Computed values

When B1 TaC (-1.5% biaxial strain in the (110) plane) is calculated with r2SCAN, the density of states within about 0.2 eV of the Fermi level is 0.293 states/eV per atom, the mean Fermi velocity is 10.05 10⁵ m/s, the energy relative to the unstrained cell is 10.53 meV/atom and the mean in-plane stress, positive in tension is -10.66 GPa.
We ran HSE06+D3(BJ) on S1 Se5 Sn3 (space group P3m1) and found that its bulk modulus is 41 GPa.
We ran AM05 on Y3InN (space group Pm-3m) and found that its bulk modulus is 91 GPa.
When Cs2 Li2 S1 Se1 (space group P4mm) is calculated with PBEsol, the hole mass (harmonic mean over directions) is 1.052 m_e, the shear modulus (Hill average) is 14.21 GPa, the Young's modulus (Hill average) is 34.95 GPa, the elastic constant C11 is 43.93 GPa and the elastic constant C12 is 10.84 GPa.
When As2 Ba1 Tl2 (space group R-3m) is calculated with PET-OMat-S (machine-learned potential), the energy of formation is -0.41 eV/atom.
We ran MACE-MPA-0 (machine-learned potential) on In3 Pd2 (space group P-3m1) (+2.4% uniaxial strain along [0001], other dimensions held) and found that its energy relative to the unstrained cell is 5.352 meV/atom and its uniaxial stress, positive in tension is 3.271 GPa.
We ran PET-OMat-S (machine-learned potential) on CsBr2 (space group C2/m) (remark: without LO-TO splitting) and found that its top optical phonon is 215 cm-1.
Experiment gives Mg1 Pt1 Si1 (phase not stated) a band gap of 0 eV (a metal, no gap). When Mg1 Pt1 Si1 (space group F-43m) is calculated with r2SCAN, the calculated band gap is 0.00 eV.